First-principles data

formula  symmetry  theory  mean Bader basin volume (Li) [Å³]  mean Bader basin volume (Fe) [Å³]  mean Bader basin volume (In) [Å³]  mean Bader basin volume (P) [Å³]  mean Bader basin volume (O) [Å³]
FeInLi2O14P4  P1  r²SCAN+U  3.5  7.5  11.4  2.8  16.2